DFT results

At the PBEsol + Landauer transport level, the asymmetric 21.8° tilt grain boundary about [0001], (5 -8 3 0)/(1 -1 0 0) in hcp Ru (remark: the same calculation in r2SCAN missed its lab check) shows a RA product of 0.721 fΩ m², an electron reflection coefficient R (mean), (5 -8 3 0) side incidence of 51.5 %, an electron reflection coefficient R (mean), (1 -1 0 0) side incidence of 49.6 % and a Landauer conductance per unit area of 0.7010 ×10¹⁵ S/m². At the PBEsol + SOC + Landauer transport level, the Σ3 (771)/(113)[1-10] asymmetric tilt grain boundary in fcc Ir (remark: the same calculation in r2SCAN missed its lab check; may not be converged) shows a RA product of 0.355 fΩ m², an electron reflection coefficient R (mean), (771) side incidence of 40.4 %, an electron reflection coefficient R (mean), (113) side incidence of 41.0 % and a Landauer conductance per unit area of 1.148 ×10¹⁵ S/m². According to LAK + Landauer transport, the hcp Ti(0001) / L12 Al3Sc(111) junction (bottom layer first, 4 lower to 1 upper surface cells, strain at most 0.8%, close-packed rows parallel) (remark: the same calculation in r2SCAN missed its lab check on sharp joins of pure metals; an idealized interface; may not be converged) has a RA product of 8.81 fΩ m², a mean electron reflection probability for incidence from the lower Ti of 85.3 %, an average electron reflection probability on incidence from the upper Al3Sc of 82.4 % and a Landauer conductance per unit area of 0.09517 ×10¹⁵ S/m². According to PBEsol + Landauer transport, the N-terminated rock-salt TiN(111) / hcp Ru(0001) junction (bottom-to-top order, 7:9 surface-cell match, maximum strain 1.2%, 19° twist between close-packed rows of successive crystals) (remark: the same calculation in r2SCAN missed its lab check on sharp joins of pure metals; an idealized interface) has a RA product of 1.12 fΩ m², a mean electron reflectivity (incidence from the lower TiN) of 58.1 %, a mean electron reflection probability for incidence from the upper Ru of 67.5 % and a Landauer conductance per unit area of 0.5586 ×10¹⁵ S/m². According to r2SCAN + Landauer transport, the Cu/N/Cu sandwich with fcc (001) leads and an N coverage of 7 atoms/nm² (from bottom to top, no twist between close-packed directions) (remark: this method missed its lab check on sharp joins of pure metals; an idealized interface) has a RA product of 1.15 fΩ m², a mean electron reflection probability of 56.1 % and a Landauer conductance per unit area of 0.4880 ×10¹⁵ S/m². According to r2SCAN + Landauer transport, the (1 0 -1)/(-3 3 -2) asymmetric GB (θ = 83°) of WSi2 (C11b) (remark: this method missed its lab check on pure metals' clean boundaries; sensitive to the cell, as the crystal has few channels) has a RA product of 30.4 fΩ m², an electron reflection coefficient R (mean), (1 0 -1) side incidence of 81.7 %, an electron reflection coefficient R (mean), (-3 3 -2) side incidence of 80.7 % and a Landauer conductance per unit area of 0.02667 ×10¹⁵ S/m². According to r2SCAN + Landauer transport, the Σ5 (001) twist grain boundary in CsCl-type NiAl (remark: this method missed its lab check on pure metals' clean boundaries) has a RA product of 1.15 fΩ m², a mean electron reflection probability of 53.1 % and a Landauer conductance per unit area of 0.4619 ×10¹⁵ S/m². According to LAK + Landauer transport, the fcc Cu(111) / Pnma Rh2Si(010) junction (bottom layer first, 14 lower to 2 upper surface cells, strain at most 2.7%, close-packed rows parallel) (remark: the same calculation in r2SCAN missed its lab check on sharp joins of pure metals; an idealized interface) has a RA product of 2.11 fΩ m², a mean electron reflection probability for incidence from the lower Cu of 75.3 %, an average electron reflection probability on incidence from the upper Rh2Si of 40.7 % and a Landauer conductance per unit area of 0.2745 ×10¹⁵ S/m².